MACE-MPA-0 (machine-learned potential) run on Ge7Si3 (R3m) finished: Voigt–Reuss–Hill shear modulus = 42.93 GPa, polycrystalline Young's modulus (Hill) = 108.4 GPa, elastic constant C11 = 141.9 GPa, elastic constant C12 = 47.21 GPa, elastic constant C13 = 39.53 GPa, elastic constant C33 = 147.1 GPa